At the LDA level, zincblende cadmium telluride (+2.25% biaxial strain parallel to (111), zero out-of-plane strain) shows a total energy per atom referenced to zero strain of 9.900 meV per atom and an average of the two in-plane principal stresses (tension taken as positive) of 2.168 GPa.
According to GGA-PBE, ordered ZnSe0.5Te0.5 (P-4m2, no. 115) (-3.6% biaxial strain parallel to (001)) has a total energy per atom referenced to zero strain of 15.74 meV per atom and an average of the two in-plane principal stresses (tension taken as positive) of -2.743 GPa.
At the LDA level, zinc aluminate spinel (Fd-3m, no. 227) (+1.6% uniaxial deformation along [001]) shows a total energy per atom referenced to zero strain of 1.420 meV per atom and an axial stress under uniaxial loading (tensile positive) of 3.101 GPa.
At the r²SCAN level, GaBAs2 (R3m) (+1.6% biaxial strain in the (0001) plane) shows a total energy per atom referenced to zero strain of 5.845 meV per atom and an average of the two in-plane principal stresses (tension taken as positive) of 3.138 GPa.
According to WC, GaAlBAs3 (P3m1) (+3% biaxial strain in the (11-20) plane) has a total energy per atom referenced to zero strain of 19.35 meV per atom and an average of the two in-plane principal stresses (tension taken as positive) of 5.035 GPa.
According to MACE-MPA-0 (machine-learned potential), rutile-type iridium oxide (+1.2% biaxial strain parallel to (001)) has a total energy per atom referenced to zero strain of 3.676 meV per atom and an average of the two in-plane principal stresses (tension taken as positive) of 4.322 GPa.
According to GGA-PBEsol, diyttrium carbide (R-3m, no. 166) (+1.5% biaxial strain parallel to (0001)) has a total energy per atom referenced to zero strain of 5.974 meV per atom and an average of the two in-plane principal stresses (tension taken as positive) of 2.703 GPa.
According to GFN1-xTB (tight binding), ordered In0.5Al0.5P (P-4m2, no. 115) (+1.6% axial strain along [110] at fixed cross-section) has a total energy per atom referenced to zero strain of 1.835 meV per atom and an axial stress under uniaxial loading (tensile positive) of 1.541 GPa.
At the PBE+D3 level, alpha-quartz silica (P3121, no. 152) (-1.5% biaxial strain parallel to (0001)) shows a total energy per atom referenced to zero strain of 1.653 meV per atom and an average of the two in-plane principal stresses (tension taken as positive) of -1.520 GPa.
According to r²SCAN, cubic cadmium fluoride (+2.4% biaxial strain parallel to (001), zero out-of-plane strain) has a total energy per atom referenced to zero strain of 10.50 meV per atom and an average of the two in-plane principal stresses (tension taken as positive) of 5.713 GPa.
At the LDA level, GeSSe (P3m1, no. 156) (-1% uniaxial deformation along [0001]) shows a total energy per atom referenced to zero strain of 0.218 meV per atom and an axial stress under uniaxial loading (tensile positive) of -0.368 GPa.
According to PBE+D3, α-LiAlO2 (R-3m) (+1.12% shear strain between [0001] and [1-100]) has a total energy per atom referenced to zero strain of 0.189 meV per atom and a shearing stress (τ) of 0.832 GPa.